We ran r²SCAN on LiMgCdIn (Pmn21) and found that its mass density is 5.27 g/cm^3, its decomposition energy ΔE_d (compound minus competing phases) is 9 meV atom⁻¹, its cohesion energy is 1.92 eV/atom and its total density of states (TDOS) at E_F is 0.23 per eV per atom.